a substrate-free HfO2 film with a thickness of 6 cation layers, cut parallel to the (001) plane of the polar Pca21 crystal (polar axis ∥ c, HCl coverage of 1 per 26 Å² cell on each face, face signs from as-cut P) was studied in r²SCAN+rVV10 (remark: not checked against measurements; the film left that phase as it relaxed, and what it became depends on the search), where its mean bond length of Cl bound to 1 cation (at the polarization's negative face) equals 2.44 Å, its mean Bader charge of Cl bound to 1 cation (at the polarization's negative face) equals -0.69 e, its ⟨M–O⟩ bond length of 2-coordinated O at the negative polar (P⁻) termination equals 1.97 angstrom, its mean Bader charge qB of oxygen with 2 cation neighbours at the negatively polarised face equals -1.25 e, its ⟨M–O⟩ bond length of 3-coordinated O at the negative polar (P⁻) termination equals 2.05 angstrom and its mean Bader charge qB of oxygen with 3 cation neighbours at the negatively polarised face equals -1.28 e. An O atom (bonded to 1 In, 1 Ga and 2 Zn; 3.89 Å from the defect) at interstitial H (charge -1; as H on metal; nearest metals Ga at 1.6 Å, Zn at 1.8 Å, Zn at 2.9 Å, Zn at 3.2 Å and Zn at 3.3 Å) in amorphous InGaZnO4 (a-InGaZnO4) was studied in HSE06 on r²SCAN geometries (remark: such values missed their lab check; a learned potential made the glass; the structure isn't a minimum in HSE06; usually not the lowest form at this charge), where its ¹⁷O quadrupolar coupling constant C_Q equals -1.73 MHz. An N atom (in C4H12N2Si; bonded to 2 C and Si; accepting an H bond from O) of the adsorbed product of the step O-SiH(NMe2)2* + H → O-Si(NMe2)2* + H2 (earlier: SiH(NMe2)3 binds at O-H and loses NMe2 as HNMe2) on OH-terminated α-cristobalite SiO2(101) bearing 4.9 single Si–OH groups per square nanometer (coverage 0.61 × 10¹⁴ cm⁻²) was studied in HSE06 ΔSCF on r²SCAN+rVV10 geometries (remark: its lab check passed, but had no case like this; the product may have lower forms), where its nitrogen 1s ionisation energy referred to the adsorbate-free surface's vacuum level after calibration against a single measured line equals 404.47 eV. Within r²SCAN (VASP), Li substituting for Ru at an intrinsic stacking fault (ISF) on (111) in Ru [Fm-3m, cubic] is found to have a relaxation volume Ω_rel in the bulk-like region distant from the fault of -0.4 Å^3.